First-principles data

At the optB88-vdW//rev-vdW-DF2 level, the reaction Mo((CH3)3CN)2(N(CH3)2)2* → Mo((CH3)3CN)2(N(CH3)2)* + N(CH3)2* on Mo(110) precovered with 4.6 NH per nm² (lateral cell area: 1.75 nm²) (remark: the same calculation in rev-vdW-DF2 missed its lab check on clean surfaces' barriers) shows a forward barrier E_a,fwd, referenced to the adsorbed reactant of 0.34 eV, a transition-state energy relative to the gas-phase reactant of -3.23 eV and a ΔE_a,app (covered − clean), with gas-phase reference states of 0.78 eV. At the optB88-vdW//rev-vdW-DF2 level, CO2(ads) → CO(ads) + O(ads) on the Ru(10-11) surface (remark: the same calculation in rev-vdW-DF2 missed its lab check) shows a forward barrier E_a,fwd, referenced to the adsorbed reactant of 0.19 eV and a transition-state energy relative to the gas-phase reactant of -0.60 eV. At the rev-vdW-DF2 level, the dissociation step *C2H5 → *CH3 + *CH2 on the (211) facet of Rh (remark: this method missed its lab check) shows a forward barrier E_a,fwd, referenced to the adsorbed reactant of 0.97 eV.